We ran r2SCAN meta-GGA on Hf3TaN (Pm-3m) and found that its minimum Hf–N interatomic distance is 2.22 Å and its minimum Hf–Ta interatomic distance is 3.14 Å.
We ran r2SCAN meta-GGA on Na₂Mg₂F₇ (Fd3̄m, #227) and found that its minimum Mg–F interatomic distance is 1.96 Å and its minimum Na–F interatomic distance is 2.22 Å.